DFT results

According to r²SCAN+rVV10, MnUTe3 [Cmcm] has an absolute local spin moment on Mn including SOC of 4.28 Bohr magnetons, an absolute local spin moment on U including SOC of 2.37 Bohr magnetons and a total spin magnetization with SOC of 6.93 μB per formula unit. At the r²SCAN+rVV10 level, Bi<sub>2</sub>PtCs<sub>5</sub> [R-3m] shows an absolute local spin moment on Pt including SOC of 0.22 Bohr magnetons. According to r2SCAN, CaMgNp2O8 [Cmmm] has an absolute local spin moment on Np including SOC of 0.86 Bohr magnetons. According to r2SCAN, Pt<sub>5</sub>FeAs [P4/mmm] has an absolute local spin moment on Fe including SOC of 3.66 Bohr magnetons. At the r2SCAN level, Zn<sub>4</sub>CoHf<sub>5</sub> [P4/mmm] shows an absolute local spin moment on Co including SOC of 1.58 Bohr magnetons and a total spin magnetization with SOC of 1.40 μB per formula unit. At the r2SCAN level, Cm(SO<sub>4</sub>)Cl [P2<sub>1</sub>/c] shows a Cm-site μ<sub>spin</sub> magnitude (incl. SO coupling) of 6.31 Bohr magnetons. At the r2SCAN level, Ga<sub>3</sub>Pt<sub>12</sub>Cr [P4/mmm] shows an absolute local spin moment on Cr including SOC of 3.05 Bohr magnetons. According to r2SCAN, CuFeZrHf [F-43m] has an absolute local spin moment on Hf including SOC of 0.31 Bohr magnetons, an absolute local spin moment on Zr including SOC of 0.35 Bohr magnetons, an absolute local spin moment on Fe including SOC of 1.66 Bohr magnetons and a total spin magnetization with SOC of 0.34 μB per formula unit.